Calculated properties

At the DFT (PBEsol) level, the A-type step on the (111) surface of platinum (space group Fm-3m) (obtained from the unreconstructed stepped (223) surface with single-layer steps and 11.2 Å terraces) (remark: such dipoles came out smaller than the few measured ones) shows a step dipole moment per repeat unit (positive when it reduces the work function) of 0.070 D.